Computed values

When perovskite BaTiO3 with 4 Ca for Ba and 4 Hf for Ti in 8 formula units (one quasi-random cell, stress-free, space group P1, pseudocubic axes a ≤ b ≤ c) is calculated with PBEsol on r2SCAN+rVV10 geometries (remark: not checked against measurements), the average Born effective charge of Ti along the a axis is 6.12 e, the mean Born charge of titanium in the b direction is 5.92 e, the mean titanium Born dynamical charge along c is 5.26 e, the average Born effective charge of Hf along the a axis is 6.02 e, the mean Born charge of hafnium in the b direction is 6.03 e and the mean hafnium Born dynamical charge along c is 5.79 e. We ran PBEsol on r2SCAN+rVV10 geometries on perovskite BaTiO3 with 1 Ba replaced by Pb in a supercell of 8 formula units (equilibrium R3m lattice, pseudocubic axes a, b, c from shortest to longest) (remark: not checked against measurements) and found that its average Born effective charge of Ti along the a axis is 6.20 e, its mean Born charge of titanium in the b direction is 6.20 e, its mean titanium Born dynamical charge along c is 6.20 e, its average Born effective charge of O along the a axis is -3.04 e, its mean Born charge of oxygen in the b direction is -3.04 e and its mean oxygen Born dynamical charge along c is -3.04 e.